With DFT (r2SCAN), we obtain for a Zn atom (bonded to 5 O; to 4 O without the defect; 3.02 Å from the defect) at interstitial H (charge +1; as a hydroxyl; nearest metals Zn at 2.4 Å, In at 2.6 Å, In at 2.7 Å, In at 2.7 Å and Zn at 3.0 Å) in amorphous In-Zn oxide (In:Zn = 2:1) (remark: such values missed their lab check; a learned potential made the glass; includes a lasting rearrangement of the glass) a ⁶⁷Zn quadrupole coupling C_Q (eQV_zz/h) of -30.1 MHz and an electric field gradient asymmetry parameter of 0.79.

Calculations on the splitting of the germanium–oxygen bond in Ge(OH)3-OH by an F⁻ ion in water (3 added explicit waters, c(etchant) = 1 mol/L, along the associative path) with ωB97M-V/SMD//B3LYP-D4 (remark: this method missed its lab check) yield a ΔEel(separated reactants → intermediate adduct) of -70.6 kJ mol⁻¹, an Eel(TS2, Ge–O breaking and 2 H transfers) − Eel(separated reactants) of -0.6 kJ mol⁻¹ and a product complex (PC) electronic energy relative to infinitely separated reactants of -28.1 kJ mol⁻¹.

Calculations on a manganese atom occupying a bismuth lattice site in ferroelectric strontium bismuth tantalate with G0W0@r2SCAN + r2SCAN relaxation energies (remark: less sure for a partly filled d or f shell; the host's gap is unsure; a doubtful quasiparticle; not converged with the cell's size; not checked against measurements) yield an ε(+4/+3) − Ev of 0.79 eV.

Calculations on H ingress at the Al-terminated (100) face of NiAl (adsorbed hydrogen at 10.6 atoms/nm² (7 per cell), the least strongly bound atom going from its preferred site ≤2.15 Å deep on to the preferred site 2.15–4.3 Å deep, co-adsorbates left on the surface, classical hopping without tunneling) with RPBE + harmonic transition-state theory on rescaled rev-vdW-DF2 geometries and vibrations (remark: not checked against measurements) yield a decadic logarithm of the 200 °C rate coefficient in s⁻¹ of 4.7, a decadic logarithm of the 300 °C rate coefficient in s⁻¹ of 6.2 and a decadic logarithm of the 400 °C rate coefficient in s⁻¹ of 7.3.

With DFT (r2SCAN), we obtain for the recoil ejection of Cl from the surface of Si0.5Ge0.5(100)-(2×1) fully H-terminated on the dimers, with 3.3 Cl per nm² on former H sites (momentum imparted along the outward normal to the topmost atom, Cl, held to the surface by 1 Cl-Si bond, 1.22 nm² surface cell at 0 K) (remark: Bader's method divides the host's own bonds unreliably) an average net atomic charge (Bader) per Si atom bonded to it before the recoil is applied of 0.95 e.

Calculations on cyclo[CH(O)CH2CH2CHCHCH2CH2CH]* + * → cyclo[CCH(O)CH2CH2CHCHCH2CH2]* + H* over Rh(100) with optB88-vdW//rev-vdW-DF2 (remark: the same calculation in rev-vdW-DF2 missed its lab check) yield a transition-state energy relative to the adsorbed reactant of 0.10 eV.

Calculations on H in an interstitial position in amorphous In-Ga-Sn-Zn oxide (In:Ga:Sn:Zn = 2:1:1:2) (OH species in charge state +1, O–Ga bond length 1.91 Å, O–In bond length 2.23 Å, nonbonded H···O 1.71 Å to the next O) with DFT (r2SCAN) (remark: a learned potential made the glass; this method's wavenumbers just missed their lab check) yield an ω(O-H), harmonic stretch of 3280 cm-1, an O–H bond length of 0.987 Å and a Bader charge on H of 0.60 e.

With hybrid DFT (HSE06), we obtain for a magnesium atom occupying an aluminum lattice site paired with a carbon atom occupying an aluminum lattice site in alpha-alumina (charge +3, spin 3/2, about C1 symmetry, nucleus: O with 3 Al at 1.88 to 2.02 Å, with the most spin) (remark: the ground state is unsure) a principal component of A(¹⁷O) with the smallest absolute value of 19.9 MHz, a ¹⁷O A-tensor eigenvalue of intermediate magnitude of 21.9 MHz, a principal component of A(¹⁷O) with the largest absolute value of -97.8 MHz and a core spin-polarisation contribution to A_iso(¹⁷O) of 34.2 MHz.

Calculations on an ordered monolayer of the carboxylic acid C7H6O2 (R-COOH → RCOO* + H*, R = phenyl, H* on a surface anion) on clean GaN(10-10) surface (4.06 × 10¹⁴ molecules/cm², 2 per cell) with optB88-vdW on rev-vdW-DF2 geometries (remark: not checked against measurements) yield a SAM formation energy per molecule vs the unfunctionalized surface and gas-phase precursor (negative if exothermic) of -3.68 eV.

Calculations on a Si atom (bonded to 3 O at 1.60 to 1.62 Å and 1 Sb at 2.63 Å; bonded to the added Sb; 0.1 Å into the Si from the interface) at a Si dangling bond (backed by three Si, a model of the Pb1 centre) with Sb in place of the Si (charge 0; 0.3 Å into the Si from the interface) in a stack of SiO2-on-silicon system with (001) substrate orientation with HSE06 ΔSCF (remark: atoms' shifts narrowly missed their lab check; one small model of the interface; the frozen core made Si's shifts 12% too large in test molecules) yield a Si 2p core-level shift relative to the same atom in the defect-free structure of 0.00 eV.

Calculations on Mo on In's site next to interstitial F in bixbyite In2O3 (space group Ia-3) (charge +1, spin 1/2, on the In site with 6 O at a mean 2.19 Å, about C1 symmetry, nucleus: In with 6 O at 2.11 to 2.27 Å, 3.39 Å from the atom with the most spin) with r2SCAN on HSE06 geometries yield a quadrupolar coupling constant CQ of ¹¹⁵In of 117 MHz and a net unpaired spin inside the atomic Voronoi polyhedron of 0.006 electrons.

With G0W0@r2SCAN + r2SCAN+rVV10 relaxation energies, we obtain for platinum at an interstitial site in 3R-molybdenum disulfide (space group R3m) (remark: not converged with the cell's size; a lower state may be missing; spin-orbit coupling matters here, and is left out; less sure for a partly filled d or f shell; a charge may not be stable; not checked against measurements) an ε(+1/0) − Ev of -0.10 eV.